Calculated properties

When K$_{2}$AuSb (space group Cmcm, no. 63) is calculated with derived from G₀W₀@r2SCAN, the computed absolute deviation of the G₀W₀ quasiparticle gap from 2.3 eV is 0.43 eV.
We ran derived from G₀W₀@r2SCAN on LiIn$_{2}$PS$_{2}$ (space group P-4m2, no. 115) (start: r²SCAN) and found that its computed absolute deviation of the G₀W₀ quasiparticle gap from 2.3 eV is 0.00 eV.
When Ag$_{2}$BaSe$_{2}$ (space group P-3m1, no. 164) (start: r²SCAN) is calculated with derived from G₀W₀@r2SCAN, the computed absolute deviation of the G₀W₀ quasiparticle gap from 2.3 eV is 0.59 eV.